compound	symmetry	theory	remark	magnetic moment per atom [μB per atom]
SrFeO2F	No. 46	r2SCAN	-	0.00
Ac2MnFeO6	No. 87	r2SCAN+U	-	0.00
RbCuFeF6	P1	r2SCAN	-	0.00
Sc2CAs	No. 194	r2SCAN	-	0.00
NpCoP	No. 187	r2SCAN	-	1.01
EuCO3	P21/m	r2SCAN	the magnetic order is undecided	1.40
HfZr3Ir4Sb4	P-43m	r2SCAN	-	0.00
CaNi2Ga2	I4/mmm	LDA	-	0.00
Rb2PtP2	No. 63	PBE	-	0.00
La2CuAlO5	No. 187	PBE	-	0.00
LaRh2Pb2	No. 129	r2SCAN	-	0.00
PbThOSe2	No. 129	r2SCAN+rVV10	-	0.00
zinc-blende ScP	-	HSE06	-	0.00
Tm(OH)3	No. 33	optB86b-vdW	4f moments left out	0.00
HfAuAl	No. 216	r2SCANh	-	0.00
VOsB8	No. 18	PBE	-	0.00